First-principles data

Within r2SCAN+rVV10, I-42m Cu2CdSnS4(001) on Fd-3m MgIn2S4(100) is found to have an interface separation energy of 0.417 J m-2, a d_min (film–substrate) of 2.19 Å and an interfacial dipole energy of -0.0202 eV. Co3InSn2 (space group P6/mmm) was studied in r²SCAN, where its largest atomic magnetic moment equals 1.21 μ_B, its μ_0M_s equals 0.00 T, its magnitude of the spin polarization at the Fermi level equals 0.00 % and its E(lowest non-FM order) − E(FM) equals -32 meV per magnetic atom. Within r2SCAN+rVV10 with HSE06 band edges, Fm-3m PbSe(111) on P63/mmc MoS2(0001) is found to have a barrier height for holes going from the film to the substrate of 1.04 eV and a barrier height for electrons going from the substrate to the film of -0.100 eV. Within r2SCAN+rVV10, a film of V2AlC(0001) (P63/mmc) on LaTaO4(001) (P21/c) (remark: this method failed a lab check: work of separation) is found to have an interface separation energy of 1.83 J m-2.